Si0.5Ge0.5(100), with OH on each dimer's Si and H on its Ge, on alternate sides of the row, Sn atom (in C8H26N4Sn; bonded to 4 N, and to Ge of the surface) of reacted Sn(NMe2)4 (turned into C8H26N4Sn (with H2 from the slab, on Ge)), coverage 0.82 per nm² / HSE06 ΔSCF on r²SCAN+rVV10 geometries (remark: not checked against measurements; one random arrangement of the alloy; other products may be lower) / Sn 3d5/2 CLS relative to Sn with 4 N neighbors in gaseous Sn(N(CH3)2)4 -0.78 eV
dried a-SiO2 with strained, exposed Si atoms and 1.4 free OH groups per nm², Sn atom (bonded to 4 N, and to O of the surface) of intact adsorbed Sn(NMe2)4, adsorption density 0.69 nm⁻² / HSE06 ΔSCF on r²SCAN+rVV10 geometries (remark: not checked against measurements; one small patch, and a learned potential made the glass; the surface is metastable, as it has a lower form) / Sn 3d5/2 CLS relative to Sn with 4 N neighbors in gaseous Sn(N(CH3)2)4 1.45 eV
bare rutile SnO2(110), surface Sn atom (bonded to 5 O, and to F of the adsorbate; 1.5 Å below the adsorbate-free surface's top heavy atom) beside reacted MoF6 (split into F5Mo (on O and Sn) and F (on Sn)), coverage 0.78 per nm² / HSE06 ΔSCF on r²SCAN+rVV10 geometries (remark: its lab check passed, but had no case like this; other products may be lower; less sure, as electrons probably drifted into a level that the hole pulls down) / EB(Sn 3d5/2) − EB(substrate Sn 3d5/2) 0.70 eV